trigonal Al$_2$O$_3$(0001) [No. 152], 5.5 Å thick by r²SCAN (remark: doubtful: it includes the strain energy of another functional's geometry) -> surface energy σ 1.60 J/m²; vs measured: Al2O3 (phase not stated): mean surface energy 0.905 J/m² (polycrystal)
wurtzite GaSb [P63mc], (10-10) surface, 3.7 Å film by PBEsol -> ionization potential 4.95 eV; vs measured: GaSb (F-43m): ionisation energy 4.76 eV
hexagonal B$_4$CrFe [No. 187], $\mathrm{Ni_{Fe}}$ center, on 1 of 4 sublattice sites by RPBE (remark: doubtful: it includes the strain energy of another functional's geometry) -> substitution energy E$_{sub}$ 0.67 eV
GeSiC2 [P-4m2], In substituting for Ge, 1 in 8 by LDA (remark: doubtful) -> total spin moment m$_s$ of the cell 0.373 μ_B, largest single-site spin moment (m$_{max}$) 0.049 μ_B
fcc In(001), 21.6 Å thick by PBE (remark: doubtful) -> N(E) within ~0.2 eV of E$_F$ 0.488 states/eV per atom
trigonal CrMo$_3$N$_4$(10$\bar{1}$0) [No. 164], 12.3 Å thick by LDA (remark: doubtful) -> work function 5.34 eV
hexagonal N$_3$NbTa$_2$ [No. 174], $\mathrm{W_{Ta}}$ center (3-fold site), on 1 of 12 sublattice sites by PBEsol -> lattice constant a 5.185 Å, c-axis lattice parameter 2.891 Å, average distance from the impurity site to the 3 nearest atoms 2.003 Å, lattice volume change on a per-atom basis -0.246 %
InAl2SbAs2 [Imm2], (100) surface, 4.2 Å film by HSE06 -> calculated min. direct gap 2.239 eV
trigonal Hf$_3$N$_6$Nb$_2$Ta [No. 156], $\mathrm{Ti_{Hf}}$ center (site 1 of 3), on 1 of 12 sublattice sites by LDA -> N(E) within ~0.4 eV of E$_F$ 0.302 states/eV per atom
2H-GaCuO2 [P63/mmc], (10-10) surface, 7.9 Å film by HSE06+D3(BJ) -> calculated bandgap energy 1.86 eV; vs measured: bulk GaCuO2 (delafossite): optical gap 3.6 eV (direct absorption edge)
rhombohedral BInP$_2$(11$\bar{2}$0) [No. 160], 3.6 Å thick by optB88-vdW (remark: doubtful: it includes the strain energy of another functional's geometry) -> surface energy σ 0.25 J/m²
cubic In$_3$Te$_4$ [No. 227] by PBE -> N(E) within ~0.4 eV of E$_F$ 0.328 states/eV per atom
TiTaSi4 [Amm2], Ge substituting for Si (site 4 of 4), 5% Ge by LDA -> N(E) within ~0.4 eV of E$_F$ 0.430 states/eV per atom
monoclinic NOTa(001) [No. 12], 19.2 Å thick by PBEsol -> ionization potential 6.10 eV
TiVO4 [Pmc21] by PBE -> lattice constant a 3.808 Å, lattice parameter b 8.798 Å, c-axis lattice parameter 5.909 Å, ρ$_{calc}$ 2.731 g/cm3, mean nearest-neighbour distance 1.825 Å, average distance d$_{avg}$ from Ti to the 5 nearest atoms 1.906 Å
monoclinic AlAs$_2$In$_2$P [No. 6] by PBEsol -> electron effective mass 0.04 m₀
rhombohedral AlGaPSb [No. 160] by LDA (remark: doubtful: it includes the strain energy of another functional's geometry) -> heat of formation -0.19 eV per atom
MoReS4, neutral S vacancy (next to 2 Mo and 1 Re) in a sheet, 36-atom cell, from the pure elements by r²SCAN (remark: doubtful: it includes the strain energy of another functional's geometry) -> formation energy E$_f$ 1.02 eV
Zr4Ti4N5 [P-4m2], Pb substituting for Ti (site 1 of 2), 1 in 8 by LDA (remark: doubtful: it includes the strain energy of another functional's geometry) -> substitution energy E$_{sub}$ 2.23 eV
rhombohedral AlAs$_2$Ga(11$\bar{2}$0) [No. 160], 4.0 Å thick by PBEsol -> calculated min. direct gap 1.822 eV
rhombohedral Mg$_3$O$_6$Te [No. 148] by PBEsol -> heat of formation -2.19 eV per atom
monoclinic Ge$_4$NiPd$_2$Pt [No. 6] by PET-OMat-S (machine-learned potential) -> average volume per atom 16.0 Å³/atom
tetragonal Ru$_2$TaTi(110) [No. 123], 4.3 Å thick by PET-OMat-S (machine-learned potential) -> surface energy σ 2.20 J/m²
monoclinic CdCl$_4$Ni [No. 12] by LDA -> magnetic moment 0.33 μB per atom
rhombohedral Ge$_3$N$_8$Si$_3$ [No. 146], neutral $\mathrm{Si_{Ge}}$ center, simulation box of 28 atoms by PBE -> calculated max. energy gap near E$_F$ 2.845 eV, calculated gap between the highest occupied and lowest unoccupied levels 2.845 eV
HfSn3S8 [P1] by PBE+D3(BJ) -> lattice constant a 3.645 Å, lattice parameter b 6.354 Å, c-axis lattice parameter 12.19 Å
rhombohedral Si$_3$Sn [No. 166], neutral $\mathrm{V_{Si}}$ center (next to 1 Si and 3 Sn), simulation box of 32 atoms by LDA -> N(E) within ~0.4 eV of E$_F$ 0.183 states/eV per atom
TaW2N3 [P-6m2], neutral N interstitial, 24-atom cell by PBE -> maximum change in position of a host atom 0.339 Å
Au2O3 [Fdd2], (010) surface, 12.8 Å film by LDA -> calculated min. direct gap 0.258 eV
monoclinic Al$_2$CoNi [No. 4] by r²SCAN (remark: doubtful: it includes the strain energy of another functional's geometry) -> heat of formation -0.49 eV per atom
monoclinic As$_3$Cd$_2$I(001) [No. 15], 7.8 Å thick by PBEsol -> surface energy σ 0.52 J/m²
rhombohedral BiSbSeTe$_2$ [No. 160], two-dimensional (2D) nanosheet, 1-layer slab by MACE-MPA-0+D3(BJ) (machine-learned potential) -> cleaving energy 0.45 J/m²